compound  space group  system  theory  remark  result
orthorhombic CaSn2Bi2  Cmcm, No. 63  (001) surface plane, film 9.2 angstroms in thickness  LDA  doubtful: it includes the strain energy of another functional's geometry  surface energy 0.6 J/m²
monoclinic SnZrBr6  C2/m, No. 12  2D slab, 2-layer  MGGAC  -  electron affinity 4.5 eV
VNbCSn  P-6m2  -  r2SCAN+D3(BJ)-ATM  -  density of states within about 0.2 eV of the Fermi level 0.549 states/eV per atom
monoclinic caesium bifluoride (CsHF2)  C2/m, No. 12  -  optPBE-vdW  doubtful  hole mass (harmonic mean over directions) 3.533 m_e
trigonal PtAu2  P-3m1, No. 164  (11-20) surface plane, film 4.3 angstroms in thickness  GAM  doubtful: it includes the strain energy of another functional's geometry  surface energy 1.0 J/m²
orthorhombic bismuth selenide chloride (BiSeCl)  Pnma, No. 62  -  LDA  doubtful: it includes the strain energy of another functional's geometry  energy of formation -0.7 eV per atom
tetragonal ZrTaIr6  P4/mmm, No. 123  -  rev-vdW-DF2  -  density of states within about 0.4 eV of the Fermi level 0.564 states/eV per atom
trigonal Hf2ZrSiC4  P3m1, No. 156  (11-20) surface plane, film 8.7 angstroms in thickness  HSE12s  -  calculated smallest direct gap 1.485 eV
hexagonal Hf3Ti7Ga3Sb3  P-62m, No. 189  In_Sb, 1 out of 6  LDA  -  density of states within about 0.4 eV of the Fermi level 0.815 states/eV per atom
W2NiIr3Co2  Pm  -  r2SCAN  doubtful: the cells may be in different spin or electronic states, so their differences needn't come from the stated change  volume 13 Å³ per atom
rhombohedral Ti4CuAl3  R3m, No. 160  (11-20) surface plane, film 5.7 angstroms in thickness  HSE03  -  calculated band gap 0.0 eV
monoclinic Mo3S3SeTe2  Cm, No. 8  2D slab, 1-layer slab  HSE06+D3  -  calculated smallest direct gap 2.001 eV; hole mass (harmonic mean over directions) 0.740 m_e